Calculated properties

CsI7 [Cmcm], (110) surface; the study of adsorption in HSE06 (starting from r2SCAN+rVV10's structures); HSE06 adsorption energy of CO -0.01 eV